- B20 nickel monosilicide, (001) facet, 11.2 Å thick film: LDA (remark: doubtful: it includes the strain energy of another functional's geometry) surface energy 1.14 J/m2